DFT results

Mg2FeO4 (Cmmm), spins 120° spiral by LDA → net magnetic moment μ 0.00 μ_B/atom
Pb₃MnO₈ (R3̄m) by vdW-DF-C09 → net magnetic moment μ 0.25 μ_B/atom